Simulation summary

## Mn3Fe2Pd (space group P3m1), on the lattice of Mn3Fe2Ni
PET-OMat-S (machine-learned potential) results
C44: 90.29 GPa
ν (Hill average): 0.273
aggregate compressional wave velocity VP: 6.122 km s⁻¹
vt (polycrystal): 3.423 km s⁻¹
Debye temperature (elastic): 511.3 K

## rhombohedral CoPtPd5 (space group R3m, #160)
MACE-MPA-0 (machine-learned potential) results
C44: 47.93 GPa
ν (Hill average): 0.346
aggregate compressional wave velocity VP: 4.472 km s⁻¹
vt (polycrystal): 2.168 km s⁻¹
Debye temperature (elastic): 294.7 K

## Sr2OTe (space group P4/nmm)
PET-OMAD-S (machine-learned potential) results
C44: 16.58 GPa
ν (Hill average): 0.329

## trigonal Hf2TiCr3C2 (space group P3m1, #156)
PET-OMat-S (machine-learned potential) results
C44: 11.45 GPa
ν (Hill average): 0.444
aggregate compressional wave velocity VP: 4.350 km s⁻¹
vt (polycrystal): 1.377 km s⁻¹
Debye temperature (elastic): 196.4 K

## trigonal CoNi4Ru2Ge4 (space group P3m1, #156)
PET-OMat-S (machine-learned potential) results
C44: 32.59 GPa
ν (Hill average): 0.395
aggregate compressional wave velocity VP: 5.055 km s⁻¹
vt (polycrystal): 2.110 km s⁻¹
Debye temperature (elastic): 300.9 K

## tetragonal CaScTl6 (space group P4/mmm, #123)
PET-OMat-S (machine-learned potential) results
C44: 14.83 GPa
ν (Hill average): 0.342
aggregate compressional wave velocity VP: 2.292 km s⁻¹
vt (polycrystal): 1.123 km s⁻¹
Debye temperature (elastic): 124.5 K

## trigonal SrTlO6Br (space group P312, #149)
DFT (r2SCAN) results
C44: 34.40 GPa
ν (Hill average): 0.323
aggregate compressional wave velocity VP: 4.730 km s⁻¹
vt (polycrystal): 2.420 km s⁻¹
Debye temperature (elastic): 329.9 K

## NbW4V5 (space group P4/mmm), on the lattice of NbW4Mo5
PET-OMat-S (machine-learned potential) results
C44: 20.82 GPa
ν (Hill average): 0.411
aggregate compressional wave velocity VP: 4.378 km s⁻¹
vt (polycrystal): 1.700 km s⁻¹
Debye temperature (elastic): 226.9 K

## cubic K4HF3 (space group Pm-3m, #221)
DFT (PBEsol) results
C44: 12.80 GPa
ν (Hill average): 0.256
aggregate compressional wave velocity VP: 4.653 km s⁻¹
vt (polycrystal): 2.665 km s⁻¹
Debye temperature (elastic): 329.1 K

## hexagonal Pd2AsTe (space group P-6m2, #187)
MACE-MPA-0 (machine-learned potential) results
C44: 11.43 GPa
ν (Hill average): 0.433
aggregate compressional wave velocity VP: 3.955 km s⁻¹
vt (polycrystal): 1.356 km s⁻¹
Debye temperature (elastic): 168.9 K

## tetragonal Ge2Si (space group I4/mmm, #139)
DFT (PBEsol) results
C44: -4.24 GPa

## tetragonal BaAgTeF (space group P4/nmm, #129)
SevenNet-l3i5 (machine-learned potential) results
C44: 13.17 GPa
ν (Hill average): 0.339
aggregate compressional wave velocity VP: 2.983 km s⁻¹
vt (polycrystal): 1.472 km s⁻¹
Debye temperature (elastic): 166.6 K

## trigonal Ta2W3Co4 (space group P-3m1, #164)
EAM (force field) results
C44: 54.67 GPa
ν (Hill average): 0.354
aggregate compressional wave velocity VP: 4.410 km s⁻¹
vt (polycrystal): 2.098 km s⁻¹
Debye temperature (elastic): 288.9 K

## cubic V2CrMn (space group Fm-3m, #225)
rev-vdW-DF2 results
C44: 69.39 GPa
ν (Hill average): 0.323
aggregate compressional wave velocity VP: 7.155 km s⁻¹
vt (polycrystal): 3.658 km s⁻¹
Debye temperature (elastic): 535.2 K

## L12 TiPd3 (space group Pm-3m, #221)
DFT (r2SCAN) results
C44: 118.2 GPa
ν (Hill average): 0.294
aggregate compressional wave velocity VP: 5.606 km s⁻¹
vt (polycrystal): 3.026 km s⁻¹
Debye temperature (elastic): 410.1 K

## hexagonal La3Rh2NiSn3 (space group P-62m, #189)
MACE-MPA-0 (machine-learned potential) results
C44: 44.64 GPa
ν (Hill average): 0.306
aggregate compressional wave velocity VP: 4.027 km s⁻¹
vt (polycrystal): 2.128 km s⁻¹
Debye temperature (elastic): 249.6 K